First-principles data

Task: estimate the mTASK result for C7H16F3NO3S (space group P-1) (at 1 GPa).
Answer: computed band-gap energy 9.71 eV

Task: estimate the TPSS result for Ag1 Cu4 Ir1 (space group P3m1) (remark: doubtful: it includes the strain energy of another functional's geometry).
Answer: formation enthalpy 0.14 eV atom⁻¹

Task: estimate the HSE06 result for Fe3 La1 O9 Sr2 (space group P-3m1) (-0.5% biaxial strain in the (0001) plane).
Answer: computed band-gap energy 0.00 eV

Q: What does r2SCAN give for As1 W1 (space group Cmcm) (-1.5% biaxial strain in the (001) plane)?
A: The maximum distance from As to its first-shell neighbors is 2.890 angstrom and the ε⊥ (normal to the (001) plane) is 1.631 %.